Calculated properties

B2 CoFe (Pm-3m), (110) surface, 16.1 Å film
functional: DFT-r2SCAN
remark: doubtful: it includes the strain energy of another functional's geometry
surface energy: 2.68 J/m²

orthorhombic PtSi(010) surface (Pnma), slab thickness = 5.5 Å
functional: CHGNet 0.3.0 (machine-learned potential)
surface energy: 0.80 J/m²

Ni3S2 (R32), (0001) surface, 7.0 Å film
functional: PET-OMat-S (machine-learned potential)
surface energy: 1.13 J/m²

IrPt2 (Immm), (001) surface, 8.3 Å film
functional: DFT-PBE
surface energy: 1.94 J/m²